Calculated properties

a-InGaZnO (In:Ga:Zn = 2:1:3), O atom (bonded to 3 In; 3.64 Å from the defect) at interstitial H (charge -1; as a hydroxyl; nearest metals Ga at 2.3 Å, In at 2.7 Å, Zn at 2.7 Å, In at 2.9 Å and In at 3.0 Å); LAK on r²SCAN geometries (remark: such values missed their lab check; a learned potential made the glass; the structure isn't a minimum in HSE06; it may ionize in a larger cell; metals trap two of the electrons, and in HSE06 such forms are almost never as stable as charge +1; the sign means little, as η is near 1); C_Q(¹⁷O) -4.07 MHz
SiO₂/Si₃N₄ stack, Si atom (bonded to 1 O at 1.64 Å and 3 N at 1.75 to 1.78 Å; 3.6 Å from the defect's centre; 1.6 Å into the amorphous Si3N4 from the interface) at an N vacancy with added Cl (charge +2; 1.9 Å into the amorphous SiO2 from the interface) in a stack; r²SCAN ΔSCF on HSE06 geometries (remark: atoms' shifts narrowly missed their lab check; one small model of the interface; atoms move off their sites; the frozen core made Si's shifts 12% too large in test molecules); ΔEB(Si 2p) relative to the same atom in the defect-free system 1.37 eV
alpha-cristobalite SiO₂ (101) surface carrying 4.9 × 10¹⁴ single silanols/cm², band of the symmetric N-C stretch of CH3 bonded to N (one mode per cell) at the reacting site after the step O-H* + SiMe2(NMe2)2 → O-SiMe2(NMe2)* + HNMe2, A_cell = 1.6 nm²; GGA-PBEsol (remark: not checked against measurements; the product may have lower forms; rough, from few k-points); absolute IR intensity A per cell (E ∥ surface, both directions summed) 46 km/mol
the reaction HCHO* → CH2* + O* on Ir(111) precovered with 2.9 PF3 per nm², 1.03 nm² cell; optB88-vdW//rev-vdW-DF2 (remark: the same calculation in rev-vdW-DF2 missed its lab check on clean surfaces' barriers; an adsorbed state may be short-lived); activation energy of the reverse reaction from the separately adsorbed products 1.09 eV
AlN(10-10), with one OH on each top Al and one H on each top N, intact adsorbed MoO2Cl2, coverage 1.08 per nm²; r²SCAN on r²SCAN+rVV10 geometries (remark: the surface is metastable, as it has a lower form); change in the vacuum energy level from the adsorbate-free to the adsorbate-covered surface 1.22 eV
adsorbed CH₃CNCH₃ on Al-terminated Ni₂Al₃(10-11); rev-vdW-DF2; smallest bond length between C of the adsorbate and Al of the surface 2.02 Å; smallest bond length between N of the adsorbate and Al of the surface 1.95 Å; C–C bond distance in the adsorbate 1.53 Å; d_max(C-N) within the adsorbate 1.51 Å
the aqueous equilibrium [ScF2(H2O)4]⁺ ⇌ [ScF2(OH)(H2O)3] + H⁺; PBE0-D3(BJ)/SMD//B3LYP-D4 with no outer waters and a literature proton hydration energy (remark: the same calculation in ωB97M-V/SMD missed its lab check; the method's mean absolute error on like measurements is 4.1 log units); −log Ka at 25 °C 6.9
hexagonal La2O3 (P-3m1), Hf on La's site next to interstitial O, charge -1, C3 but nearly C3v symmetry, local vibrational mode: the 3rd highest of 4, mostly of atoms other than the defect's O, 2-fold degenerate; RPBE at r²SCAN's lattice (remark: its lab check passed, but had no case like this; the structure may be metastable in r2SCAN; may lie within the host's longitudinal optical band); mode frequency (harmonic) 548 cm⁻¹
reaction Ru(acac)3* → Ru(CH3C(O)CHC(CH2)O)(acac)2* + H* on Al/Ru-terminated RuAl(110), acac: acetylacetonate; r²SCAN+rVV10//rev-vdW-DF2 (remark: this method puts whole depositions too far uphill; the slab's lower magnetic state isn't used); ΔrE for separately adsorbed species -0.66 eV
gaseous NO2, name: nitrogen dioxide; G0W0@ωB97X-D3(BJ)//ωB97X-D3(BJ) (remark: not checked against measurements); binding energy of occupied level 7 counted down from the HOMO, degenerate levels counted once 19.0 eV; binding energy of occupied level 8 counted down from the HOMO, degenerate levels counted once 19.3 eV; binding energy of occupied level 9 counted down from the HOMO, degenerate levels counted once 19.5 eV; binding energy of occupied level 10 counted down from the HOMO, degenerate levels counted once 19.6 eV; binding energy of occupied level 11 counted down from the HOMO, degenerate levels counted once 21.4 eV; binding energy of occupied level 12 counted down from the HOMO, degenerate levels counted once 22.4 eV
zinc-blende InP (F-43m), Nb on In's site, in its lowest form at each charge; DD-r²SCAN; charge-state +2 relaxation volume, Fermi level pinned to the valence band edge 0.9 Å³; relaxation volume ΔV_rel of the +2 charge state, Fermi energy at the conduction band edge 29.0 Å³; strain derivative of the defect formation energy, dE_f/dε, for biaxial tension in the (001) plane, q = +2, EF at the VBM -4 meV/%; strain derivative of the defect formation energy under uniaxial tension along [110], charge state +2, Fermi level at the VBM -2 meV/%
Al₈SbAs₇ (F-43m, no. 216), interstitial W atom, chemically ordered alloy; DD-RSH-CAM (remark: a lower state may be missing; this method missed its lab check on levels); E_ZPL (hole capture, initial charge 0) 1.08 eV; reorganization energy for hole capture by the q = 0 defect 0.14 eV; mean phonon energy ħω for hole capture at q = 0 40 meV; lower-bound Huang-Rhys factor for capture of a hole by the defect with charge 0 3.7; classical activation energy for non-radiative capture of a hole by the defect with charge 0 1.50 eV; photoluminescence peak energy for radiative recombination of a valence-band hole with the defect in charge state 0 0.93 eV
an O vacancy near the interface of amorphous La2O3 on amorphous SiO2, 0.1 Å into the amorphous SiO2 from interface 2, at a site bonded to 2 La + 1 Si; HSE06 hybrid DFT (remark: one site in one model); total spin magnetization in charge state +1 1 μB; d_min(Si-La) across the vacancy, q = +1 3.61 Å; largest Hirshfeld atomic magnetic moment, on Si, in charge state +1 0.57 μB
V_O near the Al₂O₃/GaN(0001) interface, 1.7 Å into the amorphous Al2O3 from interface 2, the N face, (000-1), of GaN against Al2O3, total charge +1, reaction: H in the O vacancy → the vacancy + H on a nearby anion; HSE06 hybrid DFT (remark: one path at one site in one model; an end point may not be fully relaxed; more than one step, with one saddle converged; the path dips below its end; not checked against measurements); barrier height for the reverse reaction 0.36 eV
amorphous In-Zn oxide (In:Zn = 1:5), Zn atom (bonded to 4 O at 1.92 to 2.09 Å), defect-free, quenched sample 3; LAK on r²SCAN geometries (remark: such values missed their lab check; a learned potential made the glass); C_Q (e²qQ/h) of ⁶⁷Zn -21.2 MHz
surface decomposition of Ti(CH₃)Cl₃* to Ti(CH₂)Cl₃* + H* on the Al termination of Al₃Ti(110); RPBE//rev-vdW-DF2; activation energy (Ea) relative to the adsorbed reactant state 1.33 eV; apparent activation barrier, referenced to the gas-phase reactant 0.41 eV